Simulation summary

1. reaction Rh(Me-amd)(CO)2* + H* → Rh(CO)2* + HMe-amd* on Rh(111) precovered with 10.2 H per nm², 1.57 nm² cell, HMe-amd: N,N'-dimethylacetamidine, Me-amd: N,N'-dimethylacetamidinate: harmonic transition-state theory on optB88-vdW//rev-vdW-DF2 (remark: the same calculation in rev-vdW-DF2 missed its lab check on clean surfaces' barriers; a ligand is bound by another atom than usual; the barrier may be far too high, as the path may not begin at the reactant's lowest pose; DFT didn't follow the whole path; may be too fast, as any rise to the separated fragments isn't counted) log10(k_f/s⁻¹) at 200 °C, per site at unit coverages 3.6, log10(k_f/s⁻¹) at 300 °C, per site at unit coverages 5.4, log10(k_f/s⁻¹) at 400 °C, per site at unit coverages 6.7
2. the reaction BH* → B* + H* on Ir(100): harmonic transition-state theory on r2SCAN+rVV10//rev-vdW-DF2 (remark: the same calculation in rev-vdW-DF2 missed its lab check on barriers; the saddle is mainly another motion than the bond's breaking) log10(k_f/s⁻¹) at 200 °C 11.0, log10(k_f/s⁻¹) at 300 °C 11.4, log10(k_f/s⁻¹) at 400 °C 11.7, log10 of the backward rate constant in site⁻¹ s⁻¹ at 300 °C and unit coverages 6.0
3. the reaction BH3* → BH2* + H* on Ru(0001) precovered with 23.6 B per nm², 1.02 nm² cell: harmonic transition-state theory on optB88-vdW//rev-vdW-DF2 (remark: the same calculation in rev-vdW-DF2 missed its lab check on clean surfaces' barriers; the surface itself rearranges; the layer rearranges into a lower form than its reference; the layer has a lower arrangement that the search missed; the saddle has no imaginary mode on a rigid slab; counts from the reactant's rearranged layer; the top may be too high, as its layer is in a higher form than the reactant's; the search may have missed a lower arrangement of the layer) log10(k_f/s⁻¹) at 200 °C 9.9, log10(k_f/s⁻¹) at 300 °C 10.4, log10(k_f/s⁻¹) at 400 °C 10.7
4. MoF6(ads) → MoF5(ads) + F(ads) on Mo(321) at an O precoverage of 10.8 nm⁻², slab cell with a surface area of 1.11 nm²: harmonic transition-state theory on optB88-vdW//rev-vdW-DF2 (remark: the same calculation in rev-vdW-DF2 missed its lab check on clean surfaces' barriers; the layer rearranges into a higher form than its reference, and a lower one may exist; it may split as it lands; may be too fast, as any rise to the separated fragments isn't counted; further bonds break past the saddle) log10(k_f/s⁻¹) at 200 °C 9.3, log10(k_f/s⁻¹) at 300 °C 9.8, log10(k_f/s⁻¹) at 400 °C 10.2
5. the reaction CCC* → C2* + C* on Al/Ru-terminated RuAl(110): harmonic transition-state theory on optB88-vdW//rev-vdW-DF2 (remark: the same calculation in rev-vdW-DF2 missed its lab check on barriers) log10(k_f/s⁻¹) at 200 °C 2.7, log10(k_f/s⁻¹) at 300 °C 4.6, log10(k_f/s⁻¹) at 400 °C 5.8, log10 of the backward rate constant in site⁻¹ s⁻¹ at 300 °C and unit coverages 1.3